First-principles data

According to HSE06+D3(BJ), HfZrS6 (Pm) has an orientationally averaged effective hole mass (harmonic average) of 0.642 m₀ and an E_mix (ref. HfS₃ and ZrS₃, both P21/m) of 0.553 meV per atom.

At the GFN1-xTB (tight binding) level, GeSi₇ (Cm) shows a theoretical widest band gap in the vicinity of the Fermi level of 0.423 eV and a theoretical energy gap between occupied and unoccupied states of 0.423 eV.

According to DFT-r2SCAN, Ba₂Y₂AgAuTe₆ (Amm2) has a volume of 33 Å³ per atom.

At the DFT-HSE06 level, Sr2ZnSb2 (Cmc21) shows a volume of 32 Å³ per atom.

At the GLLB-SC level, the (001) facet of RbAuBr₄ (P2₁/c) (8.7 Å thick film) shows a theoretical band gap Eg of 2.7 eV.

According to DFT-HSE06, oxygen-site sulfur (S_O) in LiNbO3-type LiTaO₃ (substitution level 1/24) has an a of 5.196 Å, a unit-cell edge length c of 13.96 Å, a ⟨dNN⟩ (dopant site, 4-fold coordination) of 2.346 Å and a lattice volume change on a per-atom basis of 3.692 %.

According to DFT-r2SCAN, CoAg (P3m1) has an a of 2.711 Å, a unit-cell edge length c of 8.900 Å, a density ρ of 9.781 g/cm^3, an avg. NN distance rNN of 2.543 Å and a smallest interatomic separation of 2.376 Å.

At the DFT-r2SCAN level, a neutral antimony vacancy defect (v_Sb) (site 3 of 3) in a sheet of BiSb₃SeTe₅ (20-atom host supercell, chemical potentials taken from the elemental phases) (remark: doubtful: it includes the strain energy of another functional's geometry) shows a defect formation energy of 1.7 eV.

According to PBEsol+DMFT, iron-site manganese (Mn_Fe) in B2 FeSi (substitution level 1/16) has a maximum long-time d-shell magnetic moment in the paramagnetic phase of 0.070 Bohr magnetons and a highest instantaneous on-site magnetic moment of the d electrons of 1.676 Bohr magnetons.

According to MACE-MPA-0 (machine-learned potential), the (101̄0) facet of YGa₃Al₂ (P3̄m1) (15.7 Å thick film) has a surface formation energy of 0.9 J/m^2.

According to r2SCAN+rVV10, a neutral titanium vacancy defect (v_Ti) (site 2 of 2) in TiMoSeTe₃ (P3m1) (36-atom host supercell, chemical potentials taken from the elemental phases) has a defect formation energy of 3.5 eV.

At the DFT-PBEsol level, the (001) facet of Ba₂PdGa₂ (C2/m) (10.6 Å thick film) shows a work function φ of 2.5 eV.

According to DFT-PBEsol, oxygen-site silicon (Si_O) (next to 2 Mg and 2 Ti) in pseudobrookite MgTi₂O₅ (substitution level 1/30) has a substitution energy of 10.3 eV.

At the r2SCAN+rVV10 level, the (110) facet of IrNiCu₂ (P4mm) (3.7 Å thick film) shows a work function φ of 5.1 eV.

According to r2SCAN+SOC, the (101) facet of scheelite SrWO₄ (I4₁/a) (4.9 Å thick film) has an ionization energy of 7.2 eV.

At the GW (G0W0@PBE) level, antifluorite Li₂S shows a theoretical band gap Eg of 5.0 eV.